Calculated properties

| formula | space group | system | functional | remark | ballistic conductance ratio G/G_clean (same crystallographic direction) |
|---|---|---|---|---|---|
| CoSi | P2_13 | free-standing (100) slab, 1.75 nm thick,, ordered adsorption of 5.2 O atoms per nm² on the upper surface of a film 32 atomic layers thick, both surfaces ending in Co/Si and cut 0.87 Å above the next Co/Si layer, current flow at 300 K along the in-plane <100> direction that conducts less | r²SCAN | not checked against measurements; magnetic here, unlike the bulk, perhaps spuriously; for the clean film: functionals differ widely on its moments | 0.878 |
| TaP | I4_1md | free-standing (001) slab, 1.14 nm thick,, 8 atomic planes, different top and bottom terminations (top: Ta), ordered array of 9 N adatoms per nm² on the upper surface, at 300 K, current flow in the better-conducting in-plane ⟨100⟩ direction | PBEsol on rescaled r²SCAN geometries | not checked against measurements; for the clean film: functionals differ widely on its moments | 0.601 |
| TiSi2 | Fddd | free-standing (111) slab, 0.87 nm thick,, a the shortest and c the longest lattice parameter, 14-atomic-layer film, Si-terminated top and bottom by a cut 0.28 Å above the next Si layer, F coverage of 4.4 atoms/nm² as an ordered layer on the top face, temperature 300 K, transport direction [10-1] | RPBE on rescaled r²SCAN geometries | not checked against measurements; for the clean film: partly reconstructed from the ideal cut | 0.869 |
| CuAl2 | I4/mcm | free-standing (101) slab, 1.12 nm thick,, conduction along [1-1-1] at 300 K, slab of 18 atomic layers cleaved to leave Al 0.34 Å above the underlying Cu plane on each face, ordered array of 4.3 F adatoms per nm² on the upper face | RPBE on rescaled r²SCAN geometries | not checked against measurements; for the clean film: partly reconstructed from the ideal cut | 0.834 |
| NbAs | I41md | free-standing 2.95 nm thick (001) film, 20 atomic layers, unlike faces with the top one Nb-terminated, with 8.3 O atoms/nm² adsorbed in an ordered layer on the top face, 300 K, current along the less conductive in-plane <100> axis | r²SCAN | not checked against measurements; for the clean film: magnetic here, unlike the bulk, perhaps spuriously | 0.965 |
| NbP | I41md | free-standing 0.66 nm thick (112) film, 6 atomic layers, unlike faces with the top one Nb-terminated, with 3.4 O atoms/nm² adsorbed in an ordered layer on the top face, 300 K, current along [1-10] | r²SCAN | not checked against measurements; for the clean film: magnetic here, unlike the bulk, perhaps spuriously; for the clean film: functionals differ widely on its moments | 1.58 |